Simulation summary

Nb4CoAs (P4/mcc), (101) surface, 5.9 Å film | PBEsol | vacuum work function 4.0 eV
(100)-oriented In<sub>2</sub>CuAsSe<sub>2</sub> surface (I-4m2), film 6.3 angstroms in thickness | LDA | vacuum work function 4.8 eV
(10-10)-oriented D019 Ir<sub>3</sub>W surface, film 9.5 angstroms in thickness | LDA | vacuum work function 5.1 eV
(010)-oriented intermetallic Ti<sub>2</sub>Ta<sub>4</sub>Nb surface (P-1), film 6.1 angstroms in thickness | HSE12s | vacuum work function 3.9 eV
titanium germanide Ti<sub>2</sub>Ge (P-62m), (10-10) face, film 11.9 angstroms in thickness | LDA | vacuum work function 3.7 eV
(101)-oriented intermetallic CaY<sub>4</sub>Rh<sub>5</sub> surface (P4/mmm), film 10.0 angstroms in thickness | r2SCAN | vacuum work function 3.2 eV
(110)-oriented intermetallic MgScZnIn surface (F-43m), film 21.6 angstroms in thickness | PBEsol | vacuum work function 4.2 eV
Nb<sub>2</sub>CSe<sub>2</sub> (P-3m1), nanosheet, layer count 2 | HSEsol (remark: doubtful) | vacuum work function 5.3 eV